| Formula | System | Method | Remark | d(Si–Si) [Å] | Shortest Si-Ti bond distance [Å] | Length of the longest silicon–titanium bond [Å] | d(Si–W_ads) [Å] |
|---|---|---|---|---|---|---|---|
| clean C54-TiSi<sub>2</sub>(001) | surface Si atom (bonded to Si and 4 Ti, and to W of the adsorbate; 0.1 Å below the adsorbate-free surface's top heavy atom) beside reacted WCl5 (split into Cl4W (on Si and Ti) and Cl (on Ti)), coverage 0.64 per nm² | r2SCAN+rVV10 | the thin slab distorts; the surface is metastable, as it has a lower form; other products may be lower | 2.42 | 2.53 | 2.87 | 2.46 |